First-principles data

With PET-OMat-S (machine-learned potential), we obtain for Sn2CGe [#6] (remark: without LO-TO splitting) a highest zone-center phonon frequency of 776 cm-1.